According to r²SCAN, an H-occupied O vacancy in amorphous Ga-Zn oxide with Ga:Zn = 1:2 (charge state q = -1, hydrogen forming 1.65 and 1.66 Å bonds to Zn and a bond of 2.18 Å to Ga, with its nearest O at 2.54 Å) (remark: a learned potential made the glass; this method's wavenumbers just missed their lab check) has a highest H vibrational frequency in the harmonic approximation of 1506 cm^-1 and a net Bader charge of H of -0.47 e.
At the r²SCAN level, H_i in a-In-Ga-Zn-O (In:Ga:Zn = 10:1:1) (q = -1, H–In = 1.76 and 2.18 Å, nearest O at 2.82 Å from H) (remark: a learned potential made the glass; this method's wavenumbers just missed their lab check) shows a highest H vibrational frequency in the harmonic approximation of 1618 cm^-1 and a net Bader charge of H of -0.39 e.
At the r²SCAN level, an H-occupied O vacancy in amorphous In-Sn oxide with In:Sn = 9:1 (q = +1, H–In = 1.92 and 2.21 Å, nearest O at 2.68 Å from H) (remark: a learned potential made the glass; this method's wavenumbers just missed their lab check) shows a highest H vibrational frequency in the harmonic approximation of 1206 cm^-1 and a net Bader charge of H of -0.49 e.
At the r²SCAN level, one H atom captured in an O vacancy in a-InGaZnO_x (In:Ga:Zn = 1:3:6) (H attached to In at a distance of 1.78 Å, q = -1, no O closer to H than the one at 2.46 Å) (remark: a learned potential made the glass; this method's wavenumbers just missed their lab check) shows a highest H vibrational frequency in the harmonic approximation of 1554 cm^-1 and a net Bader charge of H of -0.42 e.
According to r²SCAN, interstitial H in amorphous In-Ga-Zn oxide (In:Ga:Zn = 3:2:1) (charge -1, with H bonded to In at 1.79 Å, Ga at 1.97 Å, Zn at 2.00 Å, and 2.16 Å from the nearest O) (remark: a learned potential made the glass; this method's wavenumbers just missed their lab check) has a highest H vibrational frequency in the harmonic approximation of 1682 cm^-1 and a net Bader charge of H of -0.45 e.
According to r²SCAN, V_O–H complex with a single H in low-density a-InGaZnO<sub>4</sub> (density 5.53 g/cm³) (charge state q = +1, hydrogen forming 1.72 and 1.72 Å bonds to Ga and a bond of 2.43 Å to In, with its nearest O at 2.64 Å) (remark: a learned potential made the glass; this method's wavenumbers just missed their lab check) has a highest H vibrational frequency in the harmonic approximation of 1620 cm^-1 and a net Bader charge of H of -0.49 e.
According to r²SCAN, H_i in a-In-Ga-Zn-O (In:Ga:Zn = 3:1:1) (q = -1, H–In = 1.74 and 2.14 Å, nearest O at 2.62 Å from H) (remark: a learned potential made the glass; this method's wavenumbers just missed their lab check) has a highest H vibrational frequency in the harmonic approximation of 1718 cm^-1 and a net Bader charge of H of -0.39 e.
At the r²SCAN level, interstitial H in amorphous In-Zn oxide (In:Zn = 1:3) (charge -1, with H bonded to Zn at 1.61 Å, Zn at 1.92 Å, and 2.67 Å from the nearest O) (remark: a learned potential made the glass; this method's wavenumbers just missed their lab check) shows a highest H vibrational frequency in the harmonic approximation of 1554 cm^-1 and a net Bader charge of H of -0.43 e.
According to r²SCAN, an O vacancy holding one H in amorphous In-Ga-Zn oxide (In:Ga:Zn = 4:1:1) (charge -1, with H bonded to In at 1.86 Å, In at 1.89 Å, and 2.33 Å from the nearest O) (remark: a learned potential made the glass; this method's wavenumbers just missed their lab check) has a highest H vibrational frequency in the harmonic approximation of 1459 cm^-1 and a net Bader charge of H of -0.43 e.
According to r²SCAN, H interstitial in amorphous Ga<sub>2</sub>O<sub>3</sub> (H attached to Ga at a distance of 1.54 Å, q = -1, no O closer to H than the one at 2.32 Å) (remark: a learned potential made the glass; this method's wavenumbers just missed their lab check) has a highest H vibrational frequency in the harmonic approximation of 2037 cm^-1 and a net Bader charge of H of -0.36 e.
At the r²SCAN level, H interstitial in amorphous In-Ga-O (In:Ga = 3:1) (q = -1, H–In = 1.74 and 2.09 Å, nearest O at 2.40 Å from H) (remark: a learned potential made the glass; this method's wavenumbers just missed their lab check) shows a highest H vibrational frequency in the harmonic approximation of 1849 cm^-1 and a net Bader charge of H of -0.42 e.
At the r²SCAN level, one H atom captured in an O vacancy in a-InGaZnO_x (In:Ga:Zn = 1:2:1) (H bound to Ga/In at 1.59/1.95 Å, q = -1, no O closer to H than the one at 2.66 Å) (remark: a learned potential made the glass; this method's wavenumbers just missed their lab check) shows a highest H vibrational frequency in the harmonic approximation of 1854 cm^-1 and a net Bader charge of H of -0.45 e.
According to r²SCAN, one H atom captured in an O vacancy in a-InGaZnO_x (In:Ga:Zn = 5:1:6) (H bound to Zn/In at 1.71/1.83 Å, q = -1, no O closer to H than the one at 2.51 Å) (remark: a learned potential made the glass; this method's wavenumbers just missed their lab check) has a highest H vibrational frequency in the harmonic approximation of 1510 cm^-1 and a net Bader charge of H of -0.45 e.
At the r²SCAN level, H interstitial in amorphous In-Ga-O (In:Ga = 1:2) (H attached to Ga at a distance of 1.55 Å, q = -1, no O closer to H than the one at 2.63 Å) (remark: a learned potential made the glass; this method's wavenumbers just missed their lab check) shows a highest H vibrational frequency in the harmonic approximation of 1940 cm^-1 and a net Bader charge of H of -0.40 e.
At the r²SCAN level, H interstitial in amorphous In-Zn-O (In:Zn = 1:5) (q = -1, H–Zn = 1.66 and 1.67 Å, nearest O at 2.29 Å from H) (remark: a learned potential made the glass; this method's wavenumbers just missed their lab check) shows a highest H vibrational frequency in the harmonic approximation of 1620 cm^-1 and a net Bader charge of H of -0.43 e.
At the r²SCAN level, H_i in a-In-Ga-Zn-O (In:Ga:Zn = 2:1:1) (H bound to Zn/Ga at 1.62/1.83 Å, q = -1, no O closer to H than the one at 2.45 Å) (remark: a learned potential made the glass; this method's wavenumbers just missed their lab check) shows a highest H vibrational frequency in the harmonic approximation of 1699 cm^-1 and a net Bader charge of H of -0.46 e.